Computed values

Calculations on the vacancy-Zn pair (V_Ga–Zn_Ga) in wurtzite GaN in P6₃mc, #186 (charge -1, spin 3/2, about C1 symmetry, nucleus: Ga with 4 N at 1.90 to 1.97 Å, 1.9 Å from the atom with the most spin) with r2SCAN on HSE06 geometries yield a ⁶⁹Ga quadrupole coupling constant of 14.0 MHz and a Voronoi atomic spin population ρ of -0.005 electrons.